DFT results

monoclinic Ca2ZrSnN4 (space group P2/m); GLLB-SC (remark: doubtful); electron effective mass 0.46 m₀
trigonal In2Se (diindium selenide) (space group P-3m1), -1% biaxial strain in the (11-20) plane; r²SCAN+rVV10; DOS within ~0.2 eV of E_F 0.292 states/eV per atom; mean magnitude of the group velocity on the Fermi surface 8.532 10⁵ m/s
orthorhombic Pb2AlNbO6 (space group Pmm2); MACE-MPA-0 (machine-learned potential); ΔH_f -2.24 eV atom⁻¹
Ti3C2N (space group P-3m1), on the lattice of Zr3C2N; HSE06; DOS within ~0.2 eV of E_F 0.219 states/eV per atom
monoclinic Be2Pb2BiSb3 (space group C2); MACE-MPA-0 (machine-learned potential); lowest optical-branch frequency at the BZ center (negative for an imaginary mode) 41.12 cm^-1
cubic Mn2CoAl (space group F-43m), +3% shear strain between [110] and [001]; r²SCAN+rVV10; E(ε) − E(0) 4.414 meV per atom; shear stress σ_s 3.682 GPa
orthorhombic Pb3CdSn2Te6 (space group Amm2); r2SCAN; mean atomic volume 33.1 A^3/atom
TaPd2Ni (space group P4/mmm), -3.6% biaxial strain in the (001) plane, other dimensions held; HSE06; DOS within ~0.2 eV of E_F 0.535 states/eV per atom; degree of spin polarisation around E_F 75.92 %; largest local magnetic moment (spin contribution) 0.427 μ_B; E(ε) − E(0) 64.09 meV per atom; average in-plane stress (tensile positive) -22.06 GPa
monoclinic K4ZnNiSe4 (space group C2/m); r2SCAN (remark: doubtful); direction-averaged hole mass m_h (harmonic mean) 0.631 m₀
trigonal TiTa2CN2 (space group P3m1); PBEsol; mean atomic volume 10.6 A^3/atom
AsSeCl (space group P3m1), +1.5% biaxial strain in the (0001) plane; rVV10 (remark: without LO-TO splitting); highest phonon wavenumber at q = 0 (without LO–TO splitting) 251 cm^-1
AlB2-type BaGa2 (space group P6/mmm); HSE06; mean atomic volume 29.3 A^3/atom
monoclinic CsLi2Cl2I (space group P2_1/m); r²SCAN+SOC; ΔH_f -1.95 eV atom⁻¹
rhombohedral BaCaCuGe (space group R3m); r2SCAN; DOS within ~0.2 eV of E_F 0.745 states/eV per atom; mean magnitude of the group velocity on the Fermi surface 2.993 10⁵ m/s; ħω_p (directional average) 2.684 eV; unscreened plasma energy in the basal plane 3.069 eV; c-axis Drude plasma frequency 1.665 eV; directionally averaged resistivity–mean free path product 25.70 10⁻¹⁶ Ω m²
tetragonal BeZnGeSiAs4 (space group I-4); HSE03; lowest optical-branch frequency at the BZ center (negative for an imaginary mode) 98.05 cm^-1
orthorhombic BaZnTe2O7 (space group Ama2), at 7.5 GPa; r2SCAN; static dielectric constant κ 13.1